gaseous TaF5(SMe2)⁻, doublet, anion of: (dimethyl sulfide)pentafluorotantalum | ωB97X-D3(BJ) | widest F–Ta–S angle 178 deg